Calculated properties

PtMnSrO6 (P312, No. 149); r²SCAN; ⟨ω_ph⟩ 362 cm^-1; equivalent Debye temperature for the first phonon frequency moment 695 K; largest frequency gap in the phonon band structure 65 cm^-1; ZPE 67.4 meV atom⁻¹; c_V(298 K) 0.391 J/g·K
Ca3Se2S (Immm); r2SCAN+rVV10; Ca-projected ⟨ω_ph⟩ 182 cm^-1; Se-projected ⟨ω_ph⟩ 135 cm^-1; S-projected ⟨ω_ph⟩ 206 cm^-1
MnCaSiO4 (Pnma, No. 62); r2SCAN+U; Ca-projected ⟨ω_ph⟩ 230 cm^-1; Mn-projected ⟨ω_ph⟩ 182 cm^-1; Si-projected ⟨ω_ph⟩ 579 cm^-1; O-projected ⟨ω_ph⟩ 465 cm^-1
Zn2GeO4 (R-3); r²SCAN; Zn-projected ⟨ω_ph⟩ 190 cm^-1; Ge-projected ⟨ω_ph⟩ 300 cm^-1; O-projected ⟨ω_ph⟩ 469 cm^-1
ScZr3F15 (R-3c); r²SCAN; Sc-projected ⟨ω_ph⟩ 307 cm^-1; Zr-projected ⟨ω_ph⟩ 252 cm^-1; F-projected ⟨ω_ph⟩ 309 cm^-1
SrRhIrO6 (P312); r²SCAN; ⟨ω_ph⟩ 351 cm^-1; equivalent Debye temperature for the first phonon frequency moment 673 K; largest frequency gap in the phonon band structure 38 cm^-1; ZPE 65.2 meV atom⁻¹; c_V(298 K) 0.359 J/g·K
SnVO5P (P-1, No. 2); r2SCAN+U; Sn-projected ⟨ω_ph⟩ 112 cm^-1; V-projected ⟨ω_ph⟩ 292 cm^-1; P-projected ⟨ω_ph⟩ 633 cm^-1; O-projected ⟨ω_ph⟩ 483 cm^-1
Cu4P3Se4 (P-1, No. 2); r²SCAN; Cu-projected ⟨ω_ph⟩ 118 cm^-1; P-projected ⟨ω_ph⟩ 331 cm^-1; Se-projected ⟨ω_ph⟩ 148 cm^-1
trechmannite AgAsS2; r²SCAN; Ag-projected ⟨ω_ph⟩ 64 cm^-1; As-projected ⟨ω_ph⟩ 163 cm^-1; S-projected ⟨ω_ph⟩ 230 cm^-1
GdFe(CN)6·4H2O (Cmcm, No. 63); r2SCAN+rVV10; Gd-projected ⟨ω_ph⟩ 131 cm^-1; Fe-projected ⟨ω_ph⟩ 339 cm^-1; C-projected ⟨ω_ph⟩ 713 cm^-1; O-projected ⟨ω_ph⟩ 372 cm^-1; N-projected ⟨ω_ph⟩ 544 cm^-1; H-projected ⟨ω_ph⟩ 1660 cm^-1
ZnF3 (R-3c, No. 167); r²SCAN; ⟨ω_ph⟩ 248 cm^-1; equivalent Debye temperature for the first phonon frequency moment 476 K; largest frequency gap in the phonon band structure 0 cm^-1; ZPE 46.2 meV atom⁻¹; c_V(298 K) 0.710 J/g·K
FeYTeO6 (P-31c, No. 163); r2SCAN+U; Y-projected ⟨ω_ph⟩ 168 cm^-1; Fe-projected ⟨ω_ph⟩ 259 cm^-1; Te-projected ⟨ω_ph⟩ 259 cm^-1; O-projected ⟨ω_ph⟩ 457 cm^-1
Ca2AgRh3O8 (R3m); r²SCAN; ⟨ω_ph⟩ 351 cm^-1; equivalent Debye temperature for the first phonon frequency moment 673 K; largest frequency gap in the phonon band structure 0 cm^-1; ZPE 65.2 meV atom⁻¹; c_V(298 K) 0.431 J/g·K
Cd4HgS5 (R3m, No. 160); r2SCAN+rVV10; Hg-projected ⟨ω_ph⟩ 56 cm^-1; Cd-projected ⟨ω_ph⟩ 99 cm^-1; S-projected ⟨ω_ph⟩ 247 cm^-1
C4H6ClLiN2 (Pca21, No. 29); r2SCAN+rVV10; Li-projected ⟨ω_ph⟩ 383 cm^-1; C-projected ⟨ω_ph⟩ 738 cm^-1; N-projected ⟨ω_ph⟩ 525 cm^-1; H-projected ⟨ω_ph⟩ 1594 cm^-1; Cl-projected ⟨ω_ph⟩ 124 cm^-1
NaTiO5As (P21/c, No. 14); r²SCAN; Na-projected ⟨ω_ph⟩ 171 cm^-1; Ti-projected ⟨ω_ph⟩ 315 cm^-1; As-projected ⟨ω_ph⟩ 333 cm^-1; O-projected ⟨ω_ph⟩ 457 cm^-1